DFT results

Cu3La3As4 (I-43d, cubic); a learned potential, on slabs that it relaxed and DFT didn't; weighted surface energy ⟨γ⟩ from the Wulff construction (slabs optimised with an ML potential, not with DFT) 1.20 J/m^2; percentage area of the dominant form in the equilibrium habit, from slabs optimised with a machine-learned interatomic potential and not DFT 36 %; flatness of the equilibrium crystal shape from slabs relaxed with a machine-learning potential rather than DFT 1; equilibrium crystal shape (ECS) elongation from MLFF-relaxed slabs without DFT relaxation 1; sphericity of the equilibrium crystal shape from slabs relaxed with a machine-learning potential rather than DFT 0.99
(101)-oriented LaSrLiTeO6 surface (Pc, monoclinic); r2SCAN meta-GGA (remark: perhaps lowered by a distortion); surface formation energy 1.0 J/m^2
Mn2LiSi2Te6 (R-3, rhombohedral); r2SCAN meta-GGA; average volume per atom 28 Å³ per atom
Mo11CrIn3KS12 (P1, triclinic); r²SCAN+rVV10; mass per unit volume 5.56 g/cc; decomposition energy ΔEd (compound minus competing phases) 65 meV per atom; cohesive energy Ec 4.80 eV per atom
TaScYb2O6 (P21/c, monoclinic); r2SCAN meta-GGA; bulk modulus 178 GPa
Ti3Ac4O12 (R-3, rhombohedral); r2SCAN meta-GGA; modulus of rigidity 76 GPa; Young's modulus 197 GPa
Pd5YLaSi2 (P4/mmm, tetragonal); r2SCAN meta-GGA; average volume per atom 18 Å³ per atom
MoSr3O6 (P21/c, monoclinic); r2SCAN meta-GGA; average volume per atom 15 Å³ per atom
AlScBeZnO5 (Pc, monoclinic); r2SCAN meta-GGA; bulk modulus 191 GPa
Hf7N7Te3 (P-6m2); DFT (PBEsol); modulus of rigidity 74 GPa; Young's modulus 191 GPa
(100)-oriented NbLaO4 surface (P21/c, monoclinic); r²SCAN+rVV10; surface formation energy 1.1 J/m^2
Pd2Ta2C (P-3m1, trigonal), NSP calculation; r2SCAN meta-GGA; mass per unit volume 13.35 g/cc; cohesive energy Ec 6.74 eV per atom; density of states at the Fermi energy 0.512 per eV per atom